Simulation summary

niobium diselenide (0001) on zinc selenide (100) by r2SCAN+rVV10 (remark: this method failed a lab check: work of separation) -> W<sub>sep</sub> 0.342 J m-2